Computed values

Ca6SnSiNF (space group F-43m)
functional: LDA
vL (polycrystal): 6.116 km/s
aggregate shear-wave velocity VS: 3.826 km/s
Debye temperature from elastic constants: 454.6 K

C15 HfNi2
functional: PET-OMat-S (machine-learned potential)
vL (polycrystal): 4.725 km/s
aggregate shear-wave velocity VS: 2.418 km/s
Debye temperature from elastic constants: 337.0 K